{"formula": "single Co adatom on a MoTe2 monolayer", "xc": "r²SCAN+rVV10", "remark": "the adatom is metastable, as it's lower once it enters or rearranges the surface", "adatom–Te bond length (shortest) at the most stable site [Å]": 2.36, "vertical distance above the outermost atom of the clean surface, at the minimum-energy site [Å]": 0.96, "Bader charge q in the most favorable site [e]": 0.12, "abs(m_s) of the adatom from Hirshfeld partitioning, lowest-energy adsorption site [μB]": 1.27}